Simulation summary

At the r²SCAN+U+rVV10 level, NiRb₂I₅ (I4mm) shows a total magnetic moment per atom of 0.12 μB per atom.

At the DFT (r2SCAN) level, Sn₃Ni₈Mn₅ (R3̄m) shows a total magnetic moment per atom of 1.43 μB per atom.

According to DFT (r2SCAN), AlFe₅Hf₄ (P4/mmm) has a total magnetic moment per atom of 0.25 μB per atom.

According to DFT (r2SCAN), Cu₂Pd₅ (C2/c) has a total magnetic moment per atom of 0.14 μB per atom.